DFT results

| Formula | Case | Functional | Remark | ²⁵Mg isotropic hyperfine coupling constant [MHz] | Anisotropic ²⁵Mg hyperfine coupling constant b (A∥ = a + 2b) [MHz] |
|---|---|---|---|---|---|
| MgO (magnesium oxide) | Ni_Mg, charge +1, spin 1/2, about D4h symmetry, nucleus: Mg with 6 O at 2.07 to 2.31 Å, 4.25 Å from the atom with the most spin, mean of 4 alike | r2SCAN on HSE06 geometries | the isotropic part lacks core polarization | -0.55 | -0.06 |